Simulation summary

At the DFT-r2SCAN level, Zn5GaAl2 intermetallic (space group Immm, orthorhombic) shows a lightness in the CIE L*a*b* color space of 96, an a* (CIELAB colour) of 0.00, a yellowness (b*) of 0.00 and a metric chroma C*ab of 0.00.

At the DFT-r2SCAN level, Rh2CrGe (rhodium chromium germanide) (space group I4/mmm, tetragonal) shows a bulk modulus K of 213 GPa.

According to DFT-r2SCAN, Sc6NiAl2 intermetallic (space group P-62m, hexagonal) has a shortest Sc–Ni distance of 2.60 angstrom and a shortest Sc–Al distance of 2.98 angstrom.

At the DFT-r2SCAN level, Zr6RhGe2 (zirconium rhodium germanide) (space group P-62m, hexagonal) shows an interband contribution to ε2 at 3 eV of 14 and an interband contribution to ε2 at 5 eV of 11.

According to r2SCAN+rVV10, Ba3P2 (space group Ia-3) has a hydrostatic pressure coefficient of the energy gap of -4.9 meV/GPa, a calculated bandgap volume deformation potential αV of 0.14 eV, a calculated derivative of the smallest direct gap with respect to ln V of 0.14 eV and an inverse volume compressibility of 28.4 GPa.

At the DFT-r2SCAN level, Y3Mg9Rh2 intermetallic (space group Immm, orthorhombic) shows a spectral width of the hyperbolic regime of 0.00 eV and an interband ε2 averaged over 800–2500 nm of 42.

According to DFT-r2SCAN, NpTaO6 (space group C2/m) has a ΔE to next CB of 0.35 eV, a mh* of 2.8 m_0, a density of states effective mass of holes of 5.9 m_0, an effective density of states at the valence band edge at room temperature of 3.6e+20 cm^-3 and a VB1–VB2 splitting of 0.11 eV.

According to r2SCAN+rVV10 shifted to the HSE06 gap, CdK2Cl3F (space group Immm, orthorhombic) has a refractive index for 589 nm light polarised parallel to the a-axis of 1.60, an index of refraction along b at a wavelength of 589 nm of 1.66 and a refractive index n in the crystallographic c direction at λ = 589 nm of 1.66.

According to r2SCAN+rVV10, C14H14O2Se2 (space group P-1, triclinic) has a cell volume per atom of 10.0 Å³/atom.

At the DFT-r2SCAN level, MgPdSn intermetallic (space group P-62m, hexagonal) shows an unscreened Drude plasma frequency ħω_p of 5.06 eV, a minimum unscreened ħω_p over polarizations of 4.69 eV, a lowest plasmon energy ħω_pl of 13.66 eV, a localised surface plasmon Q factor (−ε1/ε2) for 633 nm light of 0.33, a solar absorptance at zero transmittance of 35 % and a T_vis of a 10 nm film of 27 %.

At the DFT-r2SCAN level, Sr2Ag4InSn3 (space group P-4m2) shows a reflectance at 450 nm of 39 %, a reflectance at 550 nm of 49 %, a reflectance at 633 nm of 64 % and a reflectance at 650 nm of 66 %.

According to r2SCAN+rVV10, Rb5NaAs2 (rubidium sodium arsenide) (space group P6_3/mmc, hexagonal) has a Na-site Vzz of -3.88 ×10²¹ V/m², a sodium electric field gradient (EFG) asymmetry parameter of 0.00, an absolute value of the nuclear quadrupole coupling constant of sodium of 9.76 MHz, a highest nuclear quadrupole resonance frequency of sodium of 4.88 MHz, an As-site Vzz of 2.49 ×10²¹ V/m² and an arsenic electric field gradient (EFG) asymmetry parameter of 0.00.

According to DFT-HSE06, KEr2CuSe4 (potassium erbium copper selenide) (space group Cmcm, orthorhombic) (remark: 4f levels left out) has a calculated band-gap energy of 1.75 eV.

According to DFT-r2SCAN, Cr4RuPd intermetallic (space group F-43m, cubic) has an interband contribution to ε2 at 0.5 eV of 119, an interband contribution to ε2 at 0.75 eV of 120, an interband contribution to ε2 at 1 eV of 78, an interband contribution to ε2 at 1.25 eV of 39, an interband contribution to ε2 at 1.5 eV of 44 and an interband contribution to ε2 at 2 eV of 48.

According to r2SCAN+rVV10 shifted to the HSE06 gap, Ag2Hg7P8I6 (space group C2/m) has a calculated onset energy in excess of the band gap Eg of 0.27 eV, a direct absorption edge (α = 10 μm⁻¹) of 1.85 eV and an ideal solar cell efficiency for a 0.5 μm thick absorber with direct absorption only of 25.0 %.

At the r2SCAN+rVV10 level, (O2)Bi2F6 (space group Cmce) shows an in-plane electron effective mass of 5.6 m_0, a density of states effective mass for electrons of 12 m_0, an effective density of states in the conduction band at room temperature of 1e+21 cm^-3, a ΔE to next CB (same spin) of 0.27 eV, a mh* of 1.8 m_0 and an in-plane hole effective mass of 1.3 m_0.